Compound  Space group  Method  Bulk modulus [GPa]
rhombohedral CdHgSe2  R3m  PET-MAD-S 1.6 (machine-learned potential)  47